DFT results

clean Si(001)-(2×1) surface with Sb as the topmost atomic layer, neutral Te atom on Si's site, 2.36 nm² cell; HSE06-D3(BJ)//r²SCAN+rVV10 (remark: r2SCAN+rVV10 missed its lab check; its electronic state is in doubt); E(layer 2) − E(layer 9) -0.81 eV; segregation energy from layer 9 to layer 3 (between dimer rows), negative if favorable 0.00 eV; energy change on moving the atom from the ninth to the fourth layer, beneath a dimer row 0.16 eV; segregation energy from layer 9 to layer 6, negative if favorable -0.04 eV
clean Si(001)-2×1, with its top layer of Sb, neutral N atom on Si's site, 2.36 nm² cell; rev-vdW-DF2//r²SCAN+rVV10 (remark: r2SCAN+rVV10 missed its lab check; includes a rearrangement of the surface); E(layer 2) − E(layer 9) -0.51 eV; segregation energy from layer 9 to layer 3 (between dimer rows), negative if favorable 0.10 eV; layer-9-to-layer-3 segregation energy, beneath-dimer-row position, negative values favour segregation -0.44 eV; energy change on moving the atom from the ninth to the fourth layer, between dimer rows 0.03 eV; energy change on moving the atom from the ninth to the fourth layer, beneath a dimer row -0.27 eV; segregation energy from layer 9 to layer 6, negative if favorable -0.01 eV
H-covered Ge(001)-2×1, neutral Se atom on Ge's site, 1.28 nm² cell; RPBE//r²SCAN+rVV10 (remark: r2SCAN+rVV10 missed its lab check); E(layer 2) − E(layer 9) -0.28 eV; segregation energy from layer 9 to layer 3 (between dimer rows), negative if favorable -0.14 eV; energy change on moving the atom from the ninth to the fourth layer, between dimer rows -0.14 eV; energy change on moving the atom from the ninth to the fourth layer, beneath a dimer row 0.15 eV; segregation energy from layer 9 to layer 6, negative if favorable 0.01 eV; E_seg (layer 9 → layer 1), with that site's H released as ½ H2(g), negative if favorable -1.29 eV
chlorine-terminated Ge(001)-2×1 surface, neutral Bi atom on Ge's site, 1.28 nm² cell; HSE06-D3(BJ)//r²SCAN+rVV10 (remark: r2SCAN+rVV10 missed its lab check); E(layer 2) − E(layer 9) -0.31 eV; segregation energy from layer 9 to layer 3 (between dimer rows), negative if favorable -0.25 eV; layer-9-to-layer-3 segregation energy, beneath-dimer-row position, negative values favour segregation -0.07 eV; energy change on moving the atom from the ninth to the fourth layer, beneath a dimer row 0.04 eV; segregation energy from layer 9 to layer 6, negative if favorable -0.04 eV; E_seg (layer 9 → layer 1), with that site's Cl released as ½ Cl2(g), negative if favorable -0.43 eV
clean Si(001)-2×1 at an in-plane strain of +3.0%, neutral S atom on Si's site, 2.51 nm² cell; HSE06-D3(BJ)//r²SCAN+rVV10 (remark: r2SCAN+rVV10 missed its lab check; a bare dimer is flat rather than buckled in some state; includes a rearrangement of the surface; its electronic state is in doubt; on this stretched face a flat dimer may be lower; the dopant has lost some of that site's bonds; the reference's carrier lies at the surface, so it depends on that one's depth); E(layer 2) − E(layer 9) -1.27 eV; segregation energy from layer 9 to layer 3 (between dimer rows), negative if favorable -0.21 eV; energy change on moving the atom from the ninth to the fourth layer, beneath a dimer row -1.75 eV